Calculations on the reaction MoO2Br* + H2 → MoHOBr(OH)* on amorphous SiO₂ with 4.1 OH per nm², carrying the product of O-H* + MoO₂Br₂ → O-MoO₂Br* + HBr (lateral cell area 1.45 nm², under 10 Pa of gas) with transition-state theory on r2SCAN+rVV10 (remark: not checked against measurements; a lower path may exist; one patch of a glass that a learned potential made; the slab has a lower form; with estimated vibrations) yield a log10 of the prefactor of the reaction from the adsorbed state in s⁻¹ at 250 °C of 10.6 and a log10(k/s⁻¹) from the adsorbed state at 250 °C of -2.9.